- gaseous SnMe3(SiH3), name: trimethyl(silyl)tin: PBE0-D3(BJ)//ωB97X-D3(BJ) (remark: not checked against measurements; the ion is at best metastable) adiabatic electron affinity -0.20 eV, anion vertical detachment energy 0.98 eV
- gaseous AsH2(OH), name: hydroxyarsine: CCSD(T)//ωB97X-D3(BJ) (remark: not checked against measurements; more diffuse functions might bind the anion more; the ion is at best metastable) adiabatic electron affinity -0.40 eV, anion vertical detachment energy 0.17 eV
- gaseous CO2, name: carbon dioxide: r2SCAN-D4//ωB97X-D3(BJ) (remark: not checked against measurements; the ion is at best metastable) adiabatic electron affinity -0.42 eV, anion vertical detachment energy 1.13 eV
- gaseous SO2F2, name: sulfuryl fluoride: PBE0-D3(BJ)//ωB97X-D3(BJ) (remark: this method's mean absolute error is over its lab check's limit) adiabatic electron affinity 1.31 eV
- gaseous TiCl2(OH), name: dichloro(hydroxo)titanium: PBE0-D3(BJ)//ωB97X-D3(BJ) (remark: not checked against measurements; a structure keeps a stray imaginary mode) adiabatic electron affinity 1.36 eV, anion vertical detachment energy 1.83 eV
- gaseous InMe3(thf), name: trimethyl(tetrahydrofuran)indium: r2SCAN-D4//ωB97X-D3(BJ) (remark: not checked against measurements; the ion is at best metastable; a dipole-bound anion wouldn't show in this basis) adiabatic electron affinity (the anion is in loosely held pieces) 0.01 eV
- gaseous TiClBr, name: bromochlorotitanium: r2SCAN-D4//ωB97X-D3(BJ) (remark: not checked against measurements; a ground state's spin is unsure; the ion may have a lower form) adiabatic electron affinity 1.45 eV, anion vertical detachment energy 1.69 eV
- gaseous Ru(C6H6)(cod), name: (benzene)(1,5-cyclooctadiene)ruthenium: PBE0-D3(BJ)//ωB97X-D3(BJ) (remark: not checked against measurements; the ion is at best metastable) adiabatic electron affinity -0.35 eV, anion vertical detachment energy 0.32 eV
- gaseous RhCp(C2H4)2, name: (cyclopentadienyl)bis(ethylene)rhodium: PBE0-D3(BJ)//ωB97X-D3(BJ) (remark: not checked against measurements; the ion is at best metastable) adiabatic electron affinity -0.12 eV, anion vertical detachment energy 0.53 eV
- gaseous PGMEA, name: 1-methoxy-2-propyl acetate: B2GP-PLYP-D3(BJ)//ωB97X-D3(BJ) (remark: not checked against measurements; the ion is at best metastable) adiabatic electron affinity (the anion is in loosely held pieces) -0.13 eV
- gaseous Ni(OMe), name: methoxonickel: B2GP-PLYP-D3(BJ)//ωB97X-D3(BJ) (remark: not checked against measurements; spin-contaminated; an electronic state is unsure; a ground state's spin is unsure) adiabatic electron affinity 1.37 eV
- gaseous SiCpF, name: (cyclopentadienyl)fluorosilicon: PBE0-D3(BJ)//ωB97X-D3(BJ) (remark: not checked against measurements; the ion is at best metastable) adiabatic electron affinity (the anion is rearranged) 0.17 eV, anion vertical detachment energy (the anion is rearranged) 0.99 eV
- gaseous CH3C(CH2)(CH3)C(O)OH: ωB97M-V//ωB97X-D3(BJ) (remark: not checked against measurements) adiabatic electron affinity (the anion is rearranged) 3.03 eV
- gaseous (CH3)3SiOSi(CH3)OSi(CH3)3: ωB97M-V//ωB97X-D3(BJ) (remark: not checked against measurements) adiabatic electron affinity 1.37 eV
- gaseous WEtCl4, name: tetrachloro(ethyl)tungsten: ωB97M-V//ωB97X-D3(BJ) (remark: not checked against measurements) adiabatic electron affinity 3.07 eV
- gaseous Nb(O)Me2, name: dimethyloxoniobium: B2GP-PLYP-D3(BJ)//ωB97X-D3(BJ) (remark: not checked against measurements; a ground state's spin is unsure) adiabatic electron affinity 0.91 eV, anion vertical detachment energy 1.35 eV
- gaseous NH2CH2CH2CH2CH2: ωB97M-V//ωB97X-D3(BJ) (remark: not checked against measurements) adiabatic electron affinity 0.24 eV
- gaseous Ru(acac)(CO), name: (acetylacetonato)(carbonyl)ruthenium: PBE0-D3(BJ)//ωB97X-D3(BJ) (remark: not checked against measurements; a ground state's spin is unsure) adiabatic electron affinity 1.18 eV
- gaseous ZrBr3, name: zirconium tribromide: PBE0-D3(BJ)//ωB97X-D3(BJ) (remark: not checked against measurements; a ground state's spin is unsure) adiabatic electron affinity 1.52 eV, anion vertical detachment energy 1.79 eV
- gaseous Y(OEt)2, name: diethoxoyttrium: ωB97M-V//ωB97X-D3(BJ) (remark: not checked against measurements) adiabatic electron affinity 0.80 eV
- gaseous BH(tBu), name: (tert-butyl)hydridoboron: ωB97M-V//ωB97X-D3(BJ) (remark: not checked against measurements; a ground state's spin is unsure) adiabatic electron affinity 0.29 eV
- gaseous C6H17O3Si3 (SMILES [CH2][Si]1(C)O[Si](C)(C)O[Si](C)(C)O1): ωB97M-V//ωB97X-D3(BJ) (remark: not checked against measurements) adiabatic electron affinity 1.38 eV
- gaseous AlH(OMe)2, name: hydridodimethoxoaluminium: ωB97M-V//ωB97X-D3(BJ) (remark: not checked against measurements; the ion is at best metastable) adiabatic electron affinity -0.11 eV, anion vertical detachment energy 0.86 eV
- gaseous AlMeBr2, name: dibromo(methyl)aluminium: r2SCAN-D4//ωB97X-D3(BJ) (remark: not checked against measurements) adiabatic electron affinity 1.10 eV, anion vertical detachment energy 2.15 eV
- gaseous SiEt2, name: diethylsilicon: r2SCAN-D4//ωB97X-D3(BJ) (remark: this method's mean absolute error is over its lab check's limit) adiabatic electron affinity 0.77 eV
- gaseous TaHCl2, name: dichlorohydridotantalum: B2GP-PLYP-D3(BJ)//ωB97X-D3(BJ) (remark: not checked against measurements; a ground state's spin is unsure) adiabatic electron affinity 1.01 eV, anion vertical detachment energy 1.41 eV
- gaseous In(NHtBu), name: (tert-butylamido)indium: ωB97M-V//ωB97X-D3(BJ) (remark: not checked against measurements) adiabatic electron affinity 0.06 eV
- gaseous Ge(tBu)Cl2, name: (tert-butyl)dichlorogermanium: ωB97M-V//ωB97X-D3(BJ) (remark: not checked against measurements) adiabatic electron affinity 2.88 eV
- gaseous AsPh, name: phenylarsenic: ωB97M-V//ωB97X-D3(BJ) (remark: not checked against measurements) adiabatic electron affinity 1.17 eV
- gaseous C2HF, name: fluoroacetylene: CCSD(T)//ωB97X-D3(BJ) (remark: the ion is at best metastable) adiabatic electron affinity -0.24 eV
- gaseous SnH(PMe3), name: hydrido(trimethylphosphine)tin: ωB97M-V//ωB97X-D3(BJ) (remark: not checked against measurements; a ground state's spin is unsure) adiabatic electron affinity 0.39 eV
- gaseous Ir(dmae), name: (2-dimethylaminoethoxo)iridium: PBE0-D3(BJ)//ωB97X-D3(BJ) (remark: not checked against measurements; a ground state's spin is unsure) adiabatic electron affinity 0.62 eV, anion vertical detachment energy 0.96 eV